First-principles data

1. interstitial In near the a-SiO2/a-InGaZnO4 interface (model 2), depth of 0.6 Å in amorphous SiO2 from interface 1, 6 O neighbor(s) in charge state +3, 6 O neighbor(s) in charge state +1: TASK (remark: one site in one model; includes a wider rearrangement of the stack; not converged with the cell's size; the same calculation in HSE06 missed its lab check) effective correlation energy U (charge +2) -1.14 eV
2. a-La2O3/a-SiO2 interface with a nearby oxygen vacancy, 6.0 Å deep in the a-SiO2 layer measured from interface 1, bonded to 2 Si: HISS (remark: one site in one model; the same calculation in HSE06 missed its lab check) effective correlation energy U (charge +1) -0.73 eV, effective correlation energy U (charge 0) 6.57 eV, effective correlation energy U (charge -1) -1.93 eV
3. O interstitial near the amorphous HfO2/amorphous InGaZn4O7 interface, within amorphous HfO2, 0.1 Å off interface 2, attached to 1 O in charge state q = +2, to 2 Hf and 1 In in charge state q = -2: HISS (remark: one site in one model; the defect moves or rebonds away from this site; its depth differs with its charge; the same calculation in HSE06 missed its lab check) effective correlation energy U (charge 0) 1.21 eV
4. V_Ga near the interface of pseudomorphic Al0.25Ga0.75N on GaN(0001), 1.6 Å into the GaN from interface 2 (N-face (000-1) GaN against Al0.25Ga0.75N), site bonded to 4 N: HISS (remark: one site in one model; the defect moves or rebonds away from this site; a broken-symmetry spin state; the same calculation in HSE06 missed its lab check) effective correlation energy U (charge +2) -1.38 eV, effective correlation energy U (charge +1) 1.19 eV
5. N on O's site near the interface of amorphous HfO2 on amorphous In3GaZn2O8, 0.5 Å into the amorphous In3GaZn2O8 from interface 1, at a site bonded to 1 Ga + 1 Hf + 1 Zn: r²SCAN (remark: one site in one model; includes a wider rearrangement of the stack; not converged with the cell's size; its depth differs with its charge; the same calculation in HSE06 missed its lab check) effective correlation energy U (charge +4) -0.62 eV, effective correlation energy U (charge +3) 0.44 eV
6. interstitial Si near the interface of Si4O5N2 on Si(001), interface 1, 1.6 Å deep in Si, 5 bonded Si neighbours when charged +2, 4 when charged -1: TASK (remark: one site in one model; the defect moves or rebonds away from this site; its depth differs with its charge; the same calculation in HSE06 missed its lab check) effective correlation energy U (charge +1) 0.24 eV
7. interstitial H near the interface of nitrided SiO2 on Si(110), host a-SiO2, depth from interface 2: 5.1 Å, bonded neighbors: 1 O at q = +1, 1 Si at q = -1: r²SCAN (remark: one site in one model; its depth differs with its charge; the same calculation in HSE06 missed its lab check) effective correlation energy U (charge 0) -1.83 eV
8. Ga_As near the HfO2/GaAs(110) interface, interface 1, upper (110) surface of GaAs adjoining HfO2: site 5.2 Å within GaAs, bonded to 4 Ga: HISS (remark: one site in one model; its depth differs with its charge; the same calculation in HSE06 missed its lab check) effective correlation energy U (charge +1) 0.15 eV
9. C occupying one Si site near the interface between (1-100)-oriented 4H-SiC and its SiO2 overlayer, 3-C, 1-O bonded site in 4H-SiC, 0.3 Å from interface 2: r²SCAN (remark: one site in one model; includes a wider rearrangement of the stack; the same calculation in HSE06 missed its lab check) effective correlation energy U (charge +1) -0.63 eV
10. an Al vacancy near the interface of pseudomorphic Al0.5Ga0.5N on GaN(0001), 1.6 Å into the Al0.5Ga0.5N from interface 1, the Ga face, (0001), of GaN against Al0.5Ga0.5N, at a site bonded to 4 N: HISS (remark: one site in one model; a broken-symmetry spin state; the same calculation in HSE06 missed its lab check) effective correlation energy U (charge 0) 0.24 eV
11. Ga vacancy near the interface between Al2SiO5 and GaN(0001), 4.1 Å into the GaN from interface 2 (N-face (000-1) GaN against Al2SiO5), site bonded to 4 N: TASK (remark: one site in one model; the same calculation in HSE06 missed its lab check) effective correlation energy U (charge 0) 0.56 eV, effective correlation energy U (charge -1) 0.39 eV
12. a-Y2O3/a-SiO2 interface with a nearby oxygen vacancy, 5.6 Å deep in the a-SiO2 layer measured from interface 1, bonded to 2 Si: HISS (remark: one site in one model; includes a wider rearrangement of the stack; an unsure charge correction; the same calculation in HSE06 missed its lab check) effective correlation energy U (charge +1) -2.00 eV
13. Al vacancy near the interface of SiO2 on the polar faces of Al0.25Ga0.75N, site 5.9 Å inside Al0.25Ga0.75N from interface 1, where the metal face (0001) of Al0.25Ga0.75N meets SiO2, with 4 N nearest neighbours: HISS (remark: one site in one model; not converged with the cell's size; an unsure charge correction; the same calculation in HSE06 missed its lab check) effective correlation energy U (charge -2) 0.51 eV
14. germanium vacancy close to the Ge(001)/HfO2 interface, interface 1: upper (001) face of Ge next to HfO2, distance into Ge: 7.5 Å, site coordination: 4 Ge: TASK (remark: one site in one model; includes a wider rearrangement of the stack; a nearby site is lower; a lower state of another sort isn't counted; not converged with the cell's size; the same calculation in HSE06 missed its lab check) effective correlation energy U (charge 0) 0.69 eV
15. N_O point defect close to the interface of amorphous Al2O3 on amorphous InGaZnO4, a-InGaZnO4 side, 1.8 Å from interface 2, local coordination 2 In + 2 Zn: TASK (remark: one site in one model; includes a wider rearrangement of the stack; not converged with the cell's size; an unsure charge correction; the same calculation in HSE06 missed its lab check) effective correlation energy U (charge +4) 0.65 eV, effective correlation energy U (charge +3) -0.19 eV, effective correlation energy U (charge +2) -0.95 eV
16. missing oxygen atom near the interface of o-HfO2(100) on a-Al2O3, 2.8 Å inside o-HfO2 from interface #2, site with 4 Hf neighbours: r²SCAN (remark: one site in one model; the same calculation in HSE06 missed its lab check) effective correlation energy U (charge 0) 1.51 eV, effective correlation energy U (charge -1) 0.31 eV
17. Al_In point defect close to the interface of amorphous Al2O3 on amorphous In3GaZn2O8, 2.3 Å deep in the a-In3GaZn2O8 layer measured from interface 1, bonded to 5 O: r²SCAN (remark: one site in one model; involves a charge at which the stack's own anions bond to each other; the same calculation in HSE06 missed its lab check) effective correlation energy U (charge +1) 0.14 eV
18. gallium vacancy near the interface of Si3N4 with the two polar faces of Al0.25Ga0.75N, site 3.2 Å inside Al0.25Ga0.75N from interface 1, where the metal face (0001) of Al0.25Ga0.75N meets Si3N4, with 4 N nearest neighbours: r²SCAN (remark: one site in one model; the defect moves or rebonds away from this site; includes a wider rearrangement of the stack; a broken-symmetry spin state; the same calculation in HSE06 missed its lab check) effective correlation energy U (charge +2) -0.10 eV, effective correlation energy U (charge +1) -0.58 eV
19. missing arsenic atom near the interface of In0.5Al0.5As coherently grown on In0.5Ga0.5As(001), 5.1 Å from interface 1 on the In0.5Al0.5As side, at a site with 2 Al and 2 In nearest neighbours: r²SCAN (remark: one site in one model; the same calculation in HSE06 missed its lab check) effective correlation energy U (charge 0) -0.11 eV
20. aluminum vacancy near the Al2O3/Al0.25Ga0.75N(0001) interface, 3.4 Å deep in Al0.25Ga0.75N from interface 1, the Ga-polar (0001) face of Al0.25Ga0.75N in contact with Al2O3, 4-fold N coordinated: TASK (remark: one site in one model; the same calculation in HSE06 missed its lab check) effective correlation energy U (charge -1) 0.49 eV, effective correlation energy U (charge -2) 0.66 eV